{"compound": "Pb2SiGe3", "space_group": "Cm, monoclinic", "system": "+3.6% strain applied along the [001] axis", "method": "RPBE", "density of states within about 0.2 eV of the Fermi energy [states/eV per atom]": 0.111}
{"compound": "NiAl", "space_group": "C2/m, monoclinic", "method": "SCAN", "density of states within about 0.2 eV of the Fermi energy [states/eV per atom]": 0.493}
{"compound": "hcp Ru", "space_group": "P63/mmc", "system": "+0.75% biaxial strain in the (10-10) plane", "method": "LDA", "density of states within about 0.2 eV of the Fermi energy [states/eV per atom]": 0.786, "mean Fermi velocity ⟨vF⟩ [10⁵ m/s]": 6.665, "E_strained − E_unstrained [meV/atom]": 2.983, "average of the two in-plane principal stresses (tension taken as positive) [GPa]": 5.610}
{"compound": "CdZnO2", "space_group": "P4/nmm, tetragonal", "method": "rev-vdW-DF2", "density of states within about 0.2 eV of the Fermi energy [states/eV per atom]": 0.180}
{"compound": "TaMoS2Se2", "space_group": "P-6m2, hexagonal", "method": "LDA", "density of states within about 0.2 eV of the Fermi energy [states/eV per atom]": 0.462}
{"compound": "Si2CGe", "space_group": "Pmn21, orthorhombic", "system": "+1.5% equibiaxial strain in (001)", "method": "TPSS", "density of states within about 0.2 eV of the Fermi energy [states/eV per atom]": 0.104, "E_strained − E_unstrained [meV/atom]": 4.119, "average of the two in-plane principal stresses (tension taken as positive) [GPa]": 2.963}
{"compound": "Cd3B2Pb3C2", "space_group": "P-6m2, hexagonal", "system": "with the lattice vectors of Cd3B2Sn3C2", "method": "revPBE", "density of states within about 0.2 eV of the Fermi energy [states/eV per atom]": 0.381}
{"compound": "HfVSe4", "space_group": "R-3m, rhombohedral", "method": "GGA-PBE", "remark": "doubtful", "density of states within about 0.2 eV of the Fermi energy [states/eV per atom]": 0.340, "spin polarisation near the Fermi level [%]": 53.76}
{"compound": "SrRh2", "space_group": "Fd-3m", "method": "r²SCAN", "density of states within about 0.2 eV of the Fermi energy [states/eV per atom]": 1.054}
{"compound": "Sn3P2", "space_group": "Pn-3m", "method": "GGA-PBEsol", "density of states within about 0.2 eV of the Fermi energy [states/eV per atom]": 0.337}
{"compound": "Co2GaAl", "space_group": "P4/mmm, tetragonal", "method": "LDA", "density of states within about 0.2 eV of the Fermi energy [states/eV per atom]": 0.524, "mean Fermi velocity ⟨vF⟩ [10⁵ m/s]": 2.598}
{"compound": "TaTi2VSi4", "space_group": "Pmmm", "system": "-3.6% biaxial strain in the (001) plane, other dimensions held", "method": "GGA-PBEsol", "density of states within about 0.2 eV of the Fermi energy [states/eV per atom]": 0.524}